Computed values

Q: What does transition-state theory on r²SCAN+rVV10 give for the reaction H* + H* → H2(g) (recombinative desorption) at neighbouring atoms of two dimers in one row (Si-H and Si-H) on otherwise clean Si(001) 2×1 surface with one substitutional As atom dimerised with the first atom (2.36 nm² cell) (remark: this method missed its lab check on barriers; a bare dimer is flat rather than buckled in some state)?
A: The log10(k/s⁻¹) at 400 °C is -2.5, the log10(k/s⁻¹) at 600 °C is 1.4, the log10(k/s⁻¹) at 800 °C is 3.8 and the log10(k/s⁻¹) at 1000 °C is 5.5.

Q: What does transition-state theory on r²SCAN+rVV10 give for the reaction O-H* + (O)2AlEt* → (O)3Al* + C2H6 (later ligand exchange; following O-H* + AlEt3 → O-AlEt2* + C2H6 and then O-H* + O-AlEt2* → (O)2AlEt* + C2H6; the grafted Al is bonded to two O of the surface) on non-crystalline SiO2 with 4.1 surface OH per nm² (1.45 nm² cell) (remark: this method missed its lab check on barriers; may be largely strain; one patch of a glass that a learned potential made)?
A: The log10(k/s⁻¹) at 100 °C is -3.6, the log10(k/s⁻¹) at 200 °C is -0.2, the log10(k/s⁻¹) at 300 °C is 2.1 and the log10(k/s⁻¹) at 400 °C is 3.6.

Task: estimate the transition-state theory on RPBE//r²SCAN+rVV10 result for the reaction NH2* → NH* + H* (decomposition of an adsorbed fragment; the group's H moves to a surface Si atom that is two bonds from its site) at two neighbouring atoms of a step's edge (Si-NH2 and bare Si) on H-covered 4H-SiC(000-1) with bilayer steps, apart from the reacting sites (2.62 nm² cell) (remark: r2SCAN+rVV10 missed its lab check on barriers).
Answer: log10(k/s⁻¹) at 1100 °C 7.2, log10(k/s⁻¹) at 1350 °C 8.0 and log10(k/s⁻¹) at 1600 °C 8.7

Task: estimate the transition-state theory on RPBE//r²SCAN+rVV10 result for the reaction Cl* + H* → HCl(g) (recombinative desorption) at facing atoms of two dimer rows (Si-Cl and Si-H) on otherwise bare Si(001)-(2×1) (2.36 nm² cell) (remark: r2SCAN+rVV10 missed its lab check on barriers; a spin crossing wasn't calculated; a state with two lone dangling bonds may have a lower, spin-polarized form; the products lie above the transition state).
Answer: log10(k/s⁻¹) at 400 °C -0.3, log10(k/s⁻¹) at 600 °C 2.9, log10(k/s⁻¹) at 800 °C 4.9 and log10(k/s⁻¹) at 1000 °C 6.4

Q: What does transition-state theory on HSE06-D3(BJ)//r²SCAN+rVV10 give for the ligand transfer F* + SiCl(CH3)3 → Cl* + SiF(CH3)3, which hands Cl to a top Zn atom (originally bonded to 4 F and 1 O) on fluorinated wurtzite ZnO(10-10), with 11.9 F per nm² (1.34 nm² cell) (remark: r2SCAN+rVV10 missed its lab check on barriers; the surface is metastable, as it has a lower form)?
A: The log10 of the kinetic constant in s⁻¹ for the adsorbed molecule passing over the barrier at 150 °C is 4.0, the log10 of the kinetic constant in s⁻¹ for the adsorbed molecule passing over the barrier at 250 °C is 5.6 and the log10 of the kinetic constant in s⁻¹ for the adsorbed molecule passing over the barrier at 350 °C is 6.7.

Q: What does transition-state theory on RPBE//r²SCAN+rVV10 give for the etch step (*N)2SiF2 + HF(g) + NH3(g) → (*N)SiF3 + *NH + NH3(g) (HF breaking the Si-N back bond, with NH3 as the proton's relay; once the site has reacted with 1 HF; the site also has a dative bond to *NH2) on β-Si3N4(0001) with 6.0 OH and 6.0 NH per nm² (1.50 nm² cell) (remark: r2SCAN+rVV10 missed its lab check on barriers; a higher saddle may lie on the way; a lower adsorbed state, with the proton already passed, may exist; a lower path may exist; a proton is already shared or passed in the adsorbed state; the saddle covers only a later part of the step; the surface is metastable, as it has a lower form)?
A: The log base 10 of the per-second reaction rate constant of the adsorbed species at 25 °C is -21.7, the log base 10 of the per-second reaction rate constant of the adsorbed species at 250 °C is -7.0 and the log base 10 of the per-second reaction rate constant of the adsorbed species at 600 °C is 0.9.

Q: What does transition-state theory on rev-vdW-DF2//r²SCAN+rVV10 give for the reaction B (adatom) + Si (top layer) → B (top layer) + Si (adatom) (an adatom's exchange into the top layer) on clean Si0.5Ge0.5(001)-(2×1) strained to Si (−2.0%) (2.36 nm² cell) (remark: not checked against measurements; one random arrangement of the alloy)?
A: The log10(k/s⁻¹) at 400 °C is 8.8, the log10(k/s⁻¹) at 600 °C is 9.9, the log10(k/s⁻¹) at 800 °C is 10.5 and the log10(k/s⁻¹) at 1000 °C is 11.0.

Q: What does transition-state theory on HSE06-D3(BJ)//r²SCAN+rVV10 give for the reaction GeH4(g) → GeH3* + H* (dissociative adsorption) at the two atoms of one dimer (bare Ge and bare Ge) on clean Si(001)-2×1, with its top two layers of Ge (2.36 nm² cell) (remark: r2SCAN+rVV10 missed its lab check on barriers)?
A: The log10[k(800 °C)/s⁻¹], starting from the adsorbed state is 8.8 and the log10[k(1000 °C)/s⁻¹], starting from the adsorbed state is 9.3.